First-principles data

* Ba-doped antipolar orthorhombic Pbca HfO₂ with 6.25% Ba on the cation sites and 3.12% charge-compensating O vacancies on the O sites, epitaxial constraint: polar phase (001), biaxial strain -2%, orientation of lowest energy for this phase, 1 SQS, Hf₃₀Ba₂O₆₂: DFT (PBEsol) (remark: not checked against measurements) minimum pseudocubic lattice parameter 4.916 Å, intermediate axis length of the pseudocubic unit cell 5.168 Å, length of the longest pseudocubic cell edge 5.273 Å
* Ga-doped antipolar orthorhombic Pbca ZrO₂ with 12.5% Ga on the cation sites and 3.12% charge-compensating O vacancies on the O sites, epitaxial constraint: polar phase (001), biaxial strain +2%, orientation of lowest energy for this phase, 1 SQS, Zr₂₈Ga₄O₆₂: r²SCAN+rVV10 (remark: not checked against measurements) minimum pseudocubic lattice parameter 4.917 Å, intermediate axis length of the pseudocubic unit cell 5.144 Å, length of the longest pseudocubic cell edge 5.367 Å
* La-doped antipolar orthorhombic Pbca ZrO₂ with 6.25% La on the cation sites and 1.56% charge-compensating O vacancies on the O sites, epitaxial constraint: polar phase (111), biaxial strain -2%, orientation of lowest energy for this phase, 1 SQS, Zr₃₀La₂O₆₃: DFT (PBEsol) (remark: not checked against measurements) minimum pseudocubic lattice parameter 5.016 Å, intermediate axis length of the pseudocubic unit cell 5.075 Å, length of the longest pseudocubic cell edge 5.239 Å
* monoclinic P21/c Hf₀.₅Zr₀.₅O₂ with 6.25% cation-site Na doping and 4.69% of O sites vacant for charge compensation, fully relaxed, single Hf₁₅Zr₁₅Na₂O₆₁ SQS: DFT (PBEsol) (remark: not checked against measurements) minimum pseudocubic lattice parameter 5.125 Å, intermediate axis length of the pseudocubic unit cell 5.187 Å, length of the longest pseudocubic cell edge 5.302 Å
* vacancy-compensated Gd-doped Pca2₁ ZrO₂, Gd on 12.5% of cation sites and vacancies on 3.12% of O sites, epitaxial constraint: polar phase (001), biaxial strain -2%, orientation of lowest energy for this phase, 1 SQS, Zr₂₈Gd₄O₆₂: DFT-LDA (remark: not checked against measurements) minimum pseudocubic lattice parameter 4.963 Å, intermediate axis length of the pseudocubic unit cell 5.124 Å, length of the longest pseudocubic cell edge 5.275 Å
* antipolar orthorhombic (Pbca) HfO2 with Sr on 3.12% of the cation sites, compensating vacancies on 1.56% of the O sites and uncompensated vacancies on 1.56% of the O sites, stress-free, one quasi-random Hf31SrO62 cell: DFT (PBEsol) (remark: not checked against measurements) minimum pseudocubic lattice parameter 4.997 Å, intermediate axis length of the pseudocubic unit cell 5.072 Å, length of the longest pseudocubic cell edge 5.230 Å
* Gd-doped antipolar orthorhombic Pbca Hf₀.₅Zr₀.₅O₂ with 12.5% Gd on the cation sites and 3.12% charge-compensating O vacancies on the O sites, epitaxial constraint: polar phase (001), biaxial strain +2%, orientation of lowest energy for this phase, 1 SQS, Hf₁₄Zr₁₄Gd₄O₆₂: r2SCAN meta-GGA (remark: not checked against measurements) minimum pseudocubic lattice parameter 5.021 Å, intermediate axis length of the pseudocubic unit cell 5.200 Å, length of the longest pseudocubic cell edge 5.391 Å
* La-W co-doped m-ZrO₂ (P21/c), 12.5 cat% La and 6.25 cat% W, fully relaxed, single Zr₂₆La₄W₂O₆₄ SQS: HSE06 hybrid DFT (remark: not checked against measurements; the monoclinic phase is strongly distorted) minimum pseudocubic lattice parameter 5.174 Å, intermediate axis length of the pseudocubic unit cell 5.229 Å, length of the longest pseudocubic cell edge 5.493 Å
* vacancy-compensated Sc-doped Pca2₁ HfO₂, Sc on 12.5% of cation sites and vacancies on 3.12% of O sites, epitaxial constraint: polar phase (001), biaxial strain 0%, orientation of lowest energy for this phase, 1 SQS, Hf₂₈Sc₄O₆₂: r²SCAN+rVV10 (remark: not checked against measurements) minimum pseudocubic lattice parameter 5.030 Å, intermediate axis length of the pseudocubic unit cell 5.055 Å, length of the longest pseudocubic cell edge 5.204 Å
* polar orthorhombic (Pca21) HfO2 with Gd on 6.25% of the cation sites and compensating vacancies on 1.56% of the O sites, clamped to the polar phase's (001) plane at +1% biaxial strain, in its own lowest orientation, one quasi-random Hf30Gd2O63 cell: DFT (PBEsol) (remark: not checked against measurements) minimum pseudocubic lattice parameter 5.013 Å, intermediate axis length of the pseudocubic unit cell 5.086 Å, length of the longest pseudocubic cell edge 5.299 Å
* polar orthorhombic (Pca21) Hf0.5Zr0.5O2 with Lu on 6.25% of the cation sites and compensating vacancies on 1.56% of the O sites, clamped to the polar phase's (001) plane at 0% biaxial strain, in its own lowest orientation, one quasi-random Hf15Zr15Lu2O63 cell: r²SCAN+rVV10 (remark: not checked against measurements) minimum pseudocubic lattice parameter 5.051 Å, intermediate axis length of the pseudocubic unit cell 5.086 Å, length of the longest pseudocubic cell edge 5.255 Å
* La-V co-doped m-ZrO₂ (P21/c), 3.12 cat% La and 3.12 cat% V, fully relaxed, single Zr₃₀LaVO₆₄ SQS: r²SCAN+rVV10 (remark: not checked against measurements) minimum pseudocubic lattice parameter 5.157 Å, intermediate axis length of the pseudocubic unit cell 5.195 Å, length of the longest pseudocubic cell edge 5.367 Å